orthorhombic BiSc3Te2 (Immm), (001) slab, 12.4 Å film by HSE -> calculated band gap 0.00 eV
tetragonal NiPdZn5 (P4/mmm), iron substituting for nickel, 1 in 4 by GGA-PBEsol -> density of states within about 0.4 eV of the Fermi level 0.406 states/eV per atom, spin polarisation near the Fermi level -10.20 %, largest spin moment on one atom 1.576 μB
2H-S2Sn (P-3m1) by r2SCAN+rVV10 -> hole mass (harmonic mean over directions) 1.123 m_e
CaScSe2, (100) film, about 8 Å thick ({110} on the underlying cubic axes), with Sr for the outermost Ca by HSE -> work function 2.46 eV